{"formula": "Sr4PdPt intermetallic", "sg": "P4/mmm, No. 123", "xc": "r²SCAN", "colour CIELAB (L*)": 87, "colour CIELAB (a*)": -14, "colour CIELAB (b*)": 29, "colour CIELAB (C*)": 32}
{"formula": "VW2Mo intermetallic", "sg": "F-43m, No. 216", "xc": "r²SCAN", "colour CIELAB (L*)": 80, "colour CIELAB (a*)": 2, "colour CIELAB (b*)": 2, "colour CIELAB (C*)": 2}
{"formula": "LaNiOs intermetallic", "sg": "Imma, No. 74", "xc": "r²SCAN", "colour CIELAB (L*)": 80, "colour CIELAB (a*)": 0.00, "colour CIELAB (b*)": 4, "colour CIELAB (C*)": 4}
{"formula": "Sc2As (scandium arsenide)", "sg": "P-62m, No. 189", "xc": "r²SCAN", "colour CIELAB (L*)": 70, "colour CIELAB (a*)": 9, "colour CIELAB (b*)": 9, "colour CIELAB (C*)": 13}
{"formula": "Ni3Cu2Ga2 intermetallic", "sg": "C2/m, No. 12", "xc": "r²SCAN", "colour CIELAB (L*)": 81, "colour CIELAB (a*)": 0.00, "colour CIELAB (b*)": 7, "colour CIELAB (C*)": 7}
{"formula": "YNi2Al5 intermetallic", "sg": "I4/mmm, No. 139", "xc": "r²SCAN", "colour CIELAB (L*)": 74, "colour CIELAB (a*)": 4, "colour CIELAB (b*)": -3, "colour CIELAB (C*)": 5}
{"formula": "La3MgO (lanthanum magnesium oxide)", "sg": "Cmmm, No. 65", "xc": "r²SCAN+rVV10", "colour CIELAB (L*)": 84, "colour CIELAB (a*)": -2, "colour CIELAB (b*)": 5, "colour CIELAB (C*)": 5}
{"formula": "LaCo2 intermetallic", "sg": "P6/mmm, No. 191", "xc": "r²SCAN", "colour CIELAB (L*)": 81, "colour CIELAB (a*)": 1, "colour CIELAB (b*)": 2, "colour CIELAB (C*)": 2}